compound; symmetry; system; method; remark; result
C (carbon); Fd-3m, #227; As–vacancy pair (AsC–VC), charge 0, spin 1/2, about C2h symmetry, nucleus: C with 3 C at 1.51 to 1.55 Å and 1 As at 1.99 Å, 2.74 Å from the atom with the most spin, mean of 2 alike; r²SCAN on HSE06 geometries; in a test radical the isotropic part was over 25% off the all-electron value; "¹³C isotropic hyperfine parameter a_iso -15.8 MHz; anisotropic ¹³C HFC A_aniso (A∥ = A_iso + 2A_aniso) -2.08 MHz"
4H-carborundum; -; Ti–vacancy complex (TiSi–VC), 4H polytype, charge +1, spin 1/2, on the hexagonal site of C and the quasi-cubic site of Si, about Cs symmetry, nucleus: C with 4 Si at 1.88 to 1.90 Å, 5.74 Å from the atom with the most spin; DD-PBE0 on HSE06 geometries; -; "¹³C isotropic hyperfine parameter a_iso 7.88 MHz; anisotropic ¹³C HFC A_aniso (A∥ = A_iso + 2A_aniso) 1.28 MHz; site spin magnetisation (Voronoi-cell integration) 0.012 electrons"
alpha-quartz silicon dioxide; -; C–Ge complex (CSi–GeSi), charge +1, spin 1/2, about C1 symmetry, nucleus: C with 3 O at 1.27 to 1.28 Å, part of the defect, 2.48 Å from the atom with the most spin; HSE06; -; "¹³C isotropic hyperfine parameter a_iso 0.07 MHz; anisotropic ¹³C HFC A_aniso (A∥ = A_iso + 2A_aniso) 1.03 MHz; site spin magnetisation (Voronoi-cell integration) -0.001 electrons"
Si (elemental silicon); -; C–vacancy pair (CSi–VSi), charge +1, spin 1/2, about C3v symmetry, nucleus: C with 3 Si at 1.91 Å, part of the defect and with the most spin; HSE06; sensitive to the k-mesh; "¹³C isotropic hyperfine parameter a_iso 71.7 MHz; anisotropic ¹³C HFC A_aniso (A∥ = A_iso + 2A_aniso) 49.1 MHz; site spin magnetisation (Voronoi-cell integration) 0.564 electrons; s-projected spin magnetization within the atom's PAW sphere 0.020 electrons; p contribution to the site's PAW-sphere spin magnetisation 0.281 electrons"
sapphire (aluminium oxide); -; C in an interstitial position (C_i), charge +1, spin 1/2, about C1 symmetry, nucleus: C with 2 O at 1.37 to 1.45 Å and 1 Al at 1.86 Å, part of the defect and with the most spin; DD-PBE0 on HSE06 geometries; this charge is never the stable one; "¹³C isotropic hyperfine parameter a_iso 164 MHz; anisotropic ¹³C HFC A_aniso (A∥ = A_iso + 2A_aniso) 88.3 MHz; site spin magnetisation (Voronoi-cell integration) 0.733 electrons"
beta-trisilicon tetranitride; P6_3/m, #176; C–P complex (CN–PSi), charge +1, spin 1/2, on the N site with 3 Si at a mean 1.73 Å, about Cs symmetry, nucleus: C with 1 P at 1.74 Å and 2 Si at 1.84 to 1.85 Å, part of the defect and with the most spin; PBEsol on HSE06 geometries; -; "¹³C isotropic hyperfine parameter a_iso 48.3 MHz; anisotropic ¹³C HFC A_aniso (A∥ = A_iso + 2A_aniso) 56.7 MHz; site spin magnetisation (Voronoi-cell integration) 0.610 electrons"
ferroelectric orthorhombic hafnium dioxide; -; C substituting for O (CO), charge +1, spin 1/2, on the O site with 4 Hf at a mean 2.18 Å, about C1 symmetry, nucleus: C with 1 O at 1.44 Å and 4 Hf at 2.22 to 2.51 Å, part of the defect and with the most spin; PBEsol on HSE06 geometries; the electron may be partly the host's own; "¹³C isotropic hyperfine parameter a_iso 44.0 MHz; anisotropic ¹³C HFC A_aniso (A∥ = A_iso + 2A_aniso) 56.5 MHz; site spin magnetisation (Voronoi-cell integration) 0.586 electrons"